Calculated properties

[r2SCAN ΔSCF on r2SCAN+rVV10 geometries] SiO2(101) (α-cristobalite, 4.9 Si–CH3 nm⁻²), O atom (in N2O; bonded to N, and to Si of the surface) of reacted N2O (turned into CH3N2O (with CH3 from the slab, on Si)), coverage = 0.61/nm2 (remark: its lab check passed, but had no case like this; other products may be lower): O 1s XPS binding energy referred to the vacuum level of the surface before adsorption and calibrated to a single measured peak = 536.95 eV, binding energy offset of the oxygen 1s photoemission peak from the substrate's own peak = 0.13 eV, initial-state contribution to the O 1s core-level shift relative to the substrate peak = 0.90 eV, screening component of the substrate-referenced oxygen 1s binding-energy shift = -0.77 eV